Calculated properties

Task: estimate the DFT-HSE06 result for Cu₄PdSb (F4̄3m).
Answer: volume 14.1 Å³/atom